DFT results

According to hybrid DFT (HSE06), a complex of interstitial hydrogen and a substitutional nitrogen impurity at the oxygen site in corundum (Al<sub>2</sub>O<sub>3</sub>) (ground-state configuration in each charge state) (remark: the supercell may bias an open shell's anisotropy; not checked against measurements) has a transition level above the valence band top at a hydrostatic volume change of -1.5% (+1/0) of 0.953 eV, a transition level above the valence band top at a hydrostatic volume change of +1.5% (+1/0) of 1.009 eV, a transition level above the valence band top at -2% biaxial strain in the (001) plane (+1/0) of 0.963 eV, a transition level above the valence band top at +2% biaxial strain in the (001) plane (+1/0) of 0.820 eV, a transition level above the valence band top at -1% strain under uniaxial stress along [100] in the most favourable orientation (+1/0) of 0.981 eV and a transition level above the valence band top at +1% strain under uniaxial stress along [100] in the most favourable orientation (+1/0) of 0.958 eV.
According to LAK on r²SCAN geometries, an In atom (neighbours O at 2.10, 2.11, 2.16, 2.19 and 2.25 Å; nearest metal Zn at 3.18 Å; 3.46 Å from the defect) at an O vacancy (charge +1; the missing O was bonded to 3 Ga; nearest metals Ga at 1.9 Å, Ga at 1.9 Å, Ga at 2.2 Å, Ga at 2.9 Å and Zn at 3.4 Å) in amorphous InGaZnO4 (cooled at 3 K/ps) (remark: not checked against measurements; a learned potential made the glass; the isotropic part lacks core polarization; this form is never the stable one in HSE06) has an isotropic ¹¹⁵In hyperfine coupling of -28.3 MHz, a principal ¹¹⁵In hyperfine value (smallest in size) of -27.4 MHz, a principal ¹¹⁵In hyperfine value (middle in size) of -28.1 MHz and a principal ¹¹⁵In hyperfine value (largest in size) of -29.3 MHz.